thermal ALD of Ru on Ru(0001) from Ru(CH2CHCHCH2)(PhEt), then N2H4, doses: 10 Pa for 2 s then 100 Pa for 10 s, with 5 s purges, PhEt: ethylbenzene / a mean-field microkinetic model on RPBE//rev-vdW-DF2 (worse than guessing on published processes) (remark: this model missed its lab check; the precursor already loosens a ligand as it lands; the model has no sink for the precursor's carbon, so any that stays limits growth; self-limited growth, with solid C favoured) / net growth per cycle (GPC) of Ru at 300 °C 0.33 atoms/nm²
thermal ALD of RuSi on Ru/Si-terminated CsCl-type RuSi(110) from Ru(C6H6)(chd), then SiH2Cl2, doses: 10 Pa for 2 s then 100 Pa for 10 s, with 5 s purges, chd: 1,3-cyclohexadiene / a mean-field microkinetic model on rev-vdW-DF2 (worse than guessing on published processes) (remark: this model missed its lab check; growth from the precursor alone may be false; the model has no sink for the precursor's carbon, so any that stays limits growth; some by-products' volatility is assumed; self-limited growth, off the film's composition, with solid SiC favoured) / net growth per cycle (GPC) of Ru at 400 °C 0.59 atoms/nm² / net growth per cycle (GPC) of Si at 400 °C 0.89 atoms/nm²